First-principles data

compound; system; method; remark; site-averaged oxygen K-edge X-ray absorption centroid shift (32 sites, each referenced to the same atom without the defect) [eV]; lowest value over 32 sites of the oxygen K-edge X-ray absorption centroid shift, referenced to the same atom without the defect [eV]; O K-edge XAS center-of-mass shift relative to the same atom with no defect (top of the range over 32 sites) [eV]; 1σ scatter of the O K-edge XAS center-of-gravity shift over 32 sites [eV]; ⟨ΔE_centroid⟩ (O K-edge XAS, same atom with defect minus without, mean over the 9 sites bonded to 2 In and 2 Zn) [eV]; per-atom defect-induced shift of the O K-edge centroid, averaged over the 4 O sites coordinated by 3 In [eV]
non-crystalline In-Zn oxide of metal composition In:Zn = 1:1; O atom (of those within 4 Å) whose 1s level changes most at an O vacancy (charge +2); r²SCAN with half a core hole; "such values missed their lab check; a learned potential made the glass; some sites aren't minima in HSE06; some sites include a lasting rearrangement of the glass"; -0.11; -0.91; 0.44; 0.28; -0.13; 0.10